reaction Rh(C2H4)2(acac)(g) + 3 (CH3)2NNH2(g) → Rh(s) + 3 CH3NCH2(g) + 2 C2H4(g) + 3 HCN(g) + 2 CO(g) + 13/2 H2(g), acac: acetylacetonate by ωB97M-V with measured sublimation enthalpies (remark: this method missed its lab check) → ΔH_298K for the reaction 5.84 eV
the reaction Mo(CH2CHCH2)Cp(CO)2(g) + 9 O2(g) → Mo(s) + 10 CO2(g) + 5 H2(g) by CCSD(T) with measured sublimation enthalpies → ΔH_298K for the reaction -39.48 eV
reaction Ru(MeCp)2(g) + 5 chd(g) → Ru(s) + 5 C6H6(g) + 6 C2H4(g), chd: 1,3-cyclohexadiene by CCSD(T) with measured sublimation enthalpies → ΔH_298K for the reaction 0.54 eV
reaction IrCp(CO)2(g) + 1/4 CH3OH(g) → Ir(s) + CpH(g) + 9/4 CO(g) by ωB97M(2) with measured sublimation enthalpies (remark: the same calculation in ωB97M-V missed its lab check) → ΔH_298K for the reaction 1.81 eV
reaction NiCp2(g) + 3 SiH2I2(g) → NiSi2(s) + SiI2(g) + 5 C2H2(g) + 2 H2(g) + 2 HI(g) + 2 I(g) by CCSD(T) with measured sublimation enthalpies and rev-vdW-DF2's formation energy of the solid → ΔH_298K for the reaction 13.61 eV
the reaction Ti(N(CH3)2)2Cl2(g) + 3 SiH2Cl2(g) → TiSi2(s) + 2 CH3NCH2(g) + SiCl2(g) + H2(g) + 6 HCl(g) by ωB97M(2) with measured sublimation enthalpies and rev-vdW-DF2's formation energy of the solid (remark: the same calculation in ωB97M-V missed its lab check) → ΔH_298K for the reaction 8.08 eV